At the r2SCAN meta-GGA level, substitutional C on the In site at the In-core 90° Shockley partial in cubic InP (indium monophosphide) (F4̄3m, cubic) (Burgers vector 1/6⟨112⟩, line along ⟨110⟩, glide plane (111), core structure: glide set, with the double-period reconstruction, one defect per 16.7 Å of line) (remark: not checked against measurements) shows a bulk defect level (+1/0) above E_v of 0.73 eV.